First-principles data

r2SCAN+U+rVV10 run on cubic Br₆Cs₂NiPb (space group Fm3̄m) finished: sizes of spin moments (with spin-orbit coupling, Ni) = 1.60 μB
r2SCAN shifted to the HSE06 gap run on cubic Cu₆GeMoS₈ (space group F4̄3m) finished: direct absorption at 589 nm = 49 per μm, efficiency of an ideal solar cell 0.5 μm thick by direct absorption = 17.4 %
DFT-HSE06 run on monoclinic AcCoN₃ (space group C2/m) finished: calculated band gap = 1.6 eV
DFT-r2SCAN run on hexagonal CaPd₃Si₂ (space group P6/mmm) finished: field gradient Vzz (Ca) = 1.12 ×10²¹ V/m², field gradient's asymmetry (Ca) = 0.00, quadrupole coupling size (Ca) = 1.10 MHz, highest NQR line (Ca) = 0.237 MHz, field gradient Vzz (Pd) = 2.68 ×10²¹ V/m², field gradient's asymmetry (Pd) = 0.86
DFT-r2SCAN run on orthorhombic HfRuSc (space group Amm2) finished: elastic constant (C11) = 193 GPa, elastic constant (C12) = 62.3 GPa, elastic constant (C13) = 80.9 GPa, elastic constant (C22) = 253 GPa, elastic constant (C23) = 81.3 GPa, elastic constant (C33) = 207 GPa
DFT-r2SCAN run on tetragonal CaCuCmO₃Cl (space group P4/nmm) finished: nearest neighbours (Cu–O) = 1.95 Å, nearest neighbours (Cm–O) = 2.31 Å, nearest neighbours (Ca–O) = 2.46 Å, nearest neighbours (Cu–Cl) = 2.72 Å
r2SCAN+rVV10 run on monoclinic La₂NdSe₆Tl₃ (space group C2/m) finished: mean Bader basin volume (Tl) = 31.8 Å³, mean Bader basin volume (La) = 22.2 Å³, mean Bader basin volume (Nd) = 20.2 Å³, mean Bader basin volume (Se) = 35.8 Å³
DFT-r2SCAN run on tetragonal ordered Zr₂Ga₀.₅Al₀.₅ (space group P4/mcc) finished: nearest neighbours (Al–Al) = 2.72 Å, nearest neighbours (Ga–Ga) = 2.72 Å, nearest neighbours (Zr–Ga) = 2.88 Å
r2SCAN+U run on triclinic CCl₁₈LiW₆ (space group P1) finished: mean electron effective mass = 23.00 m_e
DFT-r2SCAN run on orthorhombic AsFO₄Sn (space group Pnma) finished: distance to the next valence band = 0.00 eV
DFT-r2SCAN run on Y6Mg23Pt (space group Fm-3m) finished: interband ε2 (3 eV) = 7.8, interband ε2 (5 eV) = 3.0
DFT-r2SCAN run on Mg11Ag4Zn9 (space group Cmmm) finished: electrons per atom (filled shells, Ag 4d) = 9.9, band centre from the Fermi level (filled shells, Ag 4d) = -5.54 eV, electrons per atom (filled shells, Zn 3d) = 10, band centre from the Fermi level (filled shells, Zn 3d) = -7.69 eV
DFT-r2SCAN run on monoclinic EuF₇K₃ (space group Cm) finished: net magnetic moment = 0.5 μB/atom
r2SCAN+rVV10 run on CsPuS2 (space group R-3m) finished: site moments (Pu) = 4.75 μB, site moments (S) = -0.06 μB
DFT-r2SCAN run on hexagonal CrGa₂Hf₆ (space group P6̄2m) finished: volume = 20 Å³/atom
DFT-r2SCAN run on Y3MgN (space group Pm-3m) finished: electrons per atom (filled shells, Y 4d) = 2.0, band centre from the Fermi level (filled shells, Y 4d) = -1.33 eV, electrons per atom (filled shells, N 2p) = 4.2, band centre from the Fermi level (filled shells, N 2p) = -3.49 eV
DFT-r2SCAN run on hexagonal Au₉In₁₃Sr₄ (space group P6̄m2) finished: mean Bader charge (Sr) = 1.44 e, mean Bader charge (Au) = -1.17 e, mean Bader charge (In) = 0.37 e
r2SCAN+rVV10 run on monoclinic CrS₃Sn (space group P2₁/m) finished: calculated band gap = 0.0 eV
DFT-r2SCAN run on tetragonal B₂CCo₂Tm (space group I4/mmm) finished: formation energy = -0.5 eV/atom
DFT-r2SCAN run on monoclinic Eu₃Ga₂P₄ (space group C2/c) finished: states at the Fermi level = 0.064 per eV per atom
r2SCAN+rVV10 run on orthorhombic Au₃BaSb (space group Cmcm) finished: mean Bader charge (Ba) = 1.39 e, mean Bader charge (Au) = -0.50 e, mean Bader charge (Sb) = 0.11 e
r2SCAN+rVV10 run on hexagonal AuCuNa₂Te₂ (space group P6̄m2) finished: states at the Fermi level = 0.010 per eV per atom
DFT-HSE06 run on triclinic C₂₂H₃₀Cl₄N₈Pd (space group P1̄) finished: calculated least direct gap = 3.66 eV, calculated band gap with spin-orbit coupling = 3.60 eV
DFT-r2SCAN run on LaCoAsN (space group P4/nmm) finished: mean Bader charge (La) = 1.78 e, mean Bader charge (Co) = -0.02 e, mean Bader charge (As) = -0.11 e, mean Bader charge (N) = -1.65 e